Computed values

[PBE] silicon (Si), substitutional B atom (B_{Si}), 1/32 substitution: lattice constant a = 5.414 Å, mean distance from the doped site to its 4 nearest neighbours = 2.072 Å, change in volume per atom = -2.935 %
[r²SCAN+rVV10] Cs2SrPbF6 (Fm-3m) (remark: doubtful: it includes the strain energy of another functional's geometry): energy of mixing from CsSrF3 and CsPbF3 in the Pm-3m structure = 2.881 meV/atom
[PBE] HfZr3N4 (Pmmm), Bi substituting for Zr (site 1 of 2), 8.33% Bi: density of states within about 0.4 eV of the Fermi level = 0.313 states/eV per atom
[PBEsol] LaBi2O4Cl (#123), neutral native Cl interstitial (Cl_{i}), 32-atom simulation cell, with respect to the elemental phases: defect formation energy = 2.42 eV
[LDA] KLiMnO2 (#12), neutral missing Li atom (v_{Li}), 30 atoms/cell: net spin moment of the cell = 29 μB, largest spin moment on one atom = 4.046 μB
[PET-OMAD-S (machine-learned potential)] V10B4PbSi (#97): energy of formation = -0.48 eV/atom
[r²SCAN+D3(BJ)-ATM] ordered SnS1.5Se0.5 (#8): calculated band gap = 1.42 eV
[PBE] Si2SeS3 (C2): hole mass (harmonic mean over directions) = 1.345 m_e, shear modulus (Hill average) = 17.61 GPa, Young's modulus (Hill average) = 42.18 GPa, highest zone-centre vibration of the computed cell = 518.4 cm⁻¹, energy of mixing from SiS2 and SiSe2 in the I-42d structure = 4.972 meV/atom, Poisson's ratio (Hill average) = 0.197
[r2SCAN] Mg2CdZn3O6 (P3m1): calculated widest gap near the Fermi level = 1.950 eV, calculated gap between filled and empty levels = 1.950 eV
[MACE-MPA-0 (machine-learned potential)] W3GeSi5 (Fmm2): shear modulus (Hill average) = 188.6 GPa, Young's modulus (Hill average) = 464.2 GPa
[HSE06] ε-FeSi (P213): calculated widest gap near the Fermi level = 1.536 eV, calculated gap between filled and empty levels = 1.536 eV; vs experimental value: band gap 0.06 eV (cubic, approximate, below 100 K; gap closes at higher temperature)
[EAM (force field)] ordered W0.5Mo0.5 (#65), (010) face, d_slab = 11.2 Å: surface energy = 2.38 J/m2
[LDA] CrB-type zirconium monosilicide, (010) face, d_slab = 9.9 Å: density of states within about 0.2 eV of the Fermi level = 0.894 states/eV per atom
[PBEsol] TaMo (#65), (100) face, d_slab = 6.4 Å: work function = 4.01 eV
[PET-OMat-S (machine-learned potential)] SnGeSi4 (#8): volume = 25.2 Å³/atom
[PBE+D3] Sb3AsO6 (P21): mean electron mass = 1.07 m_e
[SevenNet-l3i5 (machine-learned potential)] ordered W0.5Mo0.5SeTe (#156), Sb-for-W substitution (Sb_{W}), 1/4 substitution (remark: doubtful: it includes the strain energy of another functional's geometry): substitution energy = 2.31 eV
[rev-vdW-DF2] Ni8GeSi3 (Pm), Zn substituting for Ni (site 5 of 8), 1 in 16 (remark: doubtful: it includes the strain energy of another functional's geometry): substitution energy = 1.33 eV
[BLYP] Cd3SSe2 (#8), As-for-S substitution (As_{S}) (site 1 of 2), 1/6 substitution (remark: doubtful: it includes the strain energy of another functional's geometry): substitution energy = 2.26 eV
[SCAN] titanium monosilicide (TiSi) (#65), (010) face, d_slab = 10.3 Å: work function = 3.68 eV
[PBE] Pt3SSe5 (#156): density of states within about 0.4 eV of the Fermi level = 0.232 states/eV per atom
[LDA] half-Heusler ScNiSb (F-43m), Ag substituting for Ni, 12.5% Ag (remark: doubtful): net spin moment of the cell = 0.000 μB, largest spin moment on one atom = 0.000 μB
[PBE] WVS4 (#187): density of states within about 0.4 eV of the Fermi level = 0.268 states/eV per atom, spin polarisation near the Fermi level = -22.81 %, largest spin moment on one atom = 0.933 μB
[PBE] GaAlTeO6 (P-421m), (100) surface, 6.9 Å film: calculated smallest direct gap = 1.218 eV